1. Ba(OH)2·H2O (space group Imm2): r2SCAN+rVV10 volume 10.3 Å^3/atom